[r2SCAN meta-GGA] Sr2Au3Zn4Ga [P-4m2]: real permittivity ε′ at 633 nm = -15, imaginary part of the dielectric constant at a wavelength of 633 nm = 17
[r2SCAN meta-GGA] PtGeS4 [C2/m]: electronic band gap at the r2SCAN level without SOC = 1.35 eV
[r2SCAN meta-GGA] Sc6FeBi2 [P-62m]: ε2^inter(0.5 eV) = 40, ε2^inter(0.75 eV) = 33, ε2^inter(1 eV) = 29, ε2^inter(1.25 eV) = 22, ε2^inter(1.5 eV) = 20, ε2^inter(2 eV) = 15
[r2SCAN meta-GGA] Sr2Pt4Al3Si [P-4m2]: Sr 4d contribution to N(EF) in states per eV per Sr atom = 0.45, Pt 5d contribution to N(EF) in states per eV per Pt atom = 0.29, Al 3p contribution to N(EF) in states per eV per Al atom = 0.41, Si 3p contribution to N(EF) in states per eV per Si atom = 0.60
[r2SCAN meta-GGA] Cr4GaSnN2 [P-6m2]: Fermi-level density of states g(EF) in the presence of SOC = 0.23 per eV per atom
[r2SCAN meta-GGA] SrMgAl [Pnma]: density of states at the Fermi level = 0.75 per eV per atom
[r2SCAN+rVV10] Cs5AuPoO2 [P4/mmm]: effective mass of electrons = 0.93 m0
[r2SCAN meta-GGA] CaLaMgZn [F-43m]: ε2^inter(0.5 eV) = 50, ε2^inter(0.75 eV) = 32, ε2^inter(1 eV) = 23, ε2^inter(1.25 eV) = 18, ε2^inter(1.5 eV) = 17, ε2^inter(2 eV) = 20
[r2SCAN meta-GGA] SrNiC2 [Amm2]: electronic band gap at the r2SCAN level without SOC = 0.18 eV
[r2SCAN meta-GGA] LaYCu2As4 [P4mm]: unscreened Drude plasma energy = 5.13 eV, lowest of the three principal unscreened plasma energies = 0.98 eV, energy of the lowest-lying plasmon = 15.57 eV, total solar absorptance of an opaque surface = 47 %, visible light transmission (VLT) through a 10 nm film = 37 %, hyperbolic bandwidth = 1.08 eV
[r2SCAN+U] CuMoO4 (copper molybdate) [P-1]: Cu 3d orbital occupancy per atom = 9.1, centre of gravity of the occupied Cu 3d states with respect to the top of the valence band = -3.11 eV, Mo 4d orbital occupancy per atom = 3.3, centre of gravity of the occupied Mo 4d states with respect to the top of the valence band = -4.21 eV, O 2p orbital occupancy per atom = 4.8, centre of gravity of the occupied O 2p states with respect to the top of the valence band = -2.72 eV
[r2SCAN meta-GGA] Zr4BiSbAs2 [P-6m2]: maximum ρλ over the transport axes = 56.8 ×10⁻¹⁶ Ω m²
[r2SCAN+U] Li2CdCoF6 [R3]: magnetic moment = 0.30 Bohr magnetons per atom
[r2SCAN meta-GGA] Y2Ni16Ga [R3m]: NN Ni–Ga separation = 2.33 Å, dNN(Ni–Ni) = 2.35 Å, NN Y–Ni separation = 2.89 Å
[r2SCAN meta-GGA] half-Heusler ScNiSb: calculated spin-orbit-corrected direct band-gap energy = 1.29 eV
[r2SCAN meta-GGA] LaFeRhSi2 [I-4m2]: density of states at the Fermi level = 0.58 per eV per atom